* GaF3(01-12) at its fivefold site, reaction GaH* + 2 F* → Ga vacancy + GaHF2(g) at a top Ga atom (originally bonded to 5 F), 2.01 nm² cell: RPBE//r2SCAN+rVV10 (remark: not checked against measurements; a state may be metastable) etch product desorption energy 1.65 eV
* β-ZrF4 (-111) surface, reaction Zr(HCOO)4* → Zr vacancy + Zr(HCOO)4(g) at a top Zr atom (originally bonded to 6 F), 1.80 nm² supercell: RPBE//r2SCAN+rVV10 (remark: not checked against measurements; a state may be metastable) etch product desorption energy 0.33 eV
* clean α-Al2O3(0001) surface, reaction Al(SCH3)3* + 3 H* (on O) → Al vacancy holding 3 H + Al(SCH3)3(g) at a top Al atom (originally bonded to 3 O), 1.37 nm² supercell: RPBE//r2SCAN+rVV10 (remark: not checked against measurements) etch product desorption energy 4.38 eV
* chlorinated monoclinic HfO2(-111), with 9.2 Cl per nm², reaction Hf(OH)4* → Hf vacancy + Hf(OH)4(g) at a top Hf atom (originally bonded to 4 O and 3 Cl), 1.31 nm² cell: HSE06-D3(BJ)//r2SCAN+rVV10 (remark: not checked against measurements; a state may be metastable; includes the strain of a crowded layer; may include a rearrangement of the surface) etch product desorption energy 4.28 eV
* fluorinated monoclinic HfO2(-111), with 18.3 F per nm², reaction Hf(dmae)3* + F* → Hf vacancy + HfF(dmae)3(g) (dmae = 2-dimethylaminoethoxide) at a top Hf atom (originally bonded to 6 F; already out on the surface, 6.3 Å from its lattice site), in a rebuilt form of the surface, 1.31 nm² cell: RPBE//r2SCAN+rVV10 (remark: not checked against measurements; crowded by its periodic images; the surface has many rebuilt forms, and lower ones may exist; the surface is metastable, as it has a lower form) etch product desorption energy 0.34 eV
* CuCl (110) surface, reaction Cu(OH)* → Cu vacancy + Cu(OH)(g) at a top Cu atom (originally bonded to 3 Cl), 1.60 nm² supercell: rev-vdW-DF2//r2SCAN+rVV10 (remark: not checked against measurements; the whole slab distorted, so it may not be the real surface) etch product desorption energy 2.85 eV
* ZnF2 (101) surface, reaction Zn(hfac)2* → Zn vacancy + Zn(hfac)2(g) at a top Zn atom (originally bonded to 5 F), 1.32 nm² supercell: HSE06-D3(BJ)//r2SCAN+rVV10 (remark: not checked against measurements; a state may be metastable; a structure isn't fully relaxed) etch product desorption energy 2.78 eV
* MgF2 (110) surface, reaction Mg(SCH3)2* → Mg vacancy + Mg(SCH3)2(g) at a top Mg atom (originally bonded to 5 F), 1.58 nm² supercell: RPBE//r2SCAN+rVV10 (remark: not checked against measurements; a state may be metastable) etch product desorption energy 2.19 eV
* adsorbate-free β-Ga2O3(010), reaction GaCl3(NMe3)* + 3 H* (on O) → Ga vacancy holding 3 H + GaCl3(NMe3)(g) at a top Ga atom (originally bonded to 3 O), 1.37 nm² supercell: rev-vdW-DF2//r2SCAN+rVV10 (remark: not checked against measurements; a state may be metastable; the surface is metastable, as it has a lower form) etch product desorption energy 2.39 eV
* fluorinated bixbyite Y2O3(111), with 3.1 F per nm², reaction Y(HCOO)2* + F* → Y vacancy + YF(HCOO)2(g) at a top Y atom (originally bonded to 3 O and 3 F), 1.94 nm² cell: RPBE//r2SCAN+rVV10 (remark: not checked against measurements; a state may be metastable) etch product desorption energy 4.72 eV
* NiF2 (110) surface, reaction Ni(py)* + 2 F* → Ni vacancy + NiF2(py)(g) (py = pyridine) at a top Ni atom (originally bonded to 5 F), 1.20 nm² supercell: RPBE//r2SCAN+rVV10 (remark: not checked against measurements) etch product desorption energy 2.69 eV
* α-AlF3(01-12) plus one AlF3 unit, reaction Al(CH3COO)2* + F* → AlF(CH3COO)2(g) at the added Al atom (originally bonded to 5 F), 1.92 nm² supercell: ωB97M-V//r2SCAN+rVV10 (remark: not checked against measurements) etch product desorption energy 4.36 eV